Computed values

HSE06 at r2SCAN's lattice gives an interstitial H atom (Hᵢ) in zinc-blende AlAs (charge -1, C2v symmetry) (remark: the cell may be too small) a mean distance from H to 2 Al neighbours (for the defect's H, 64-site cell, one k-point) of 1.877 Å.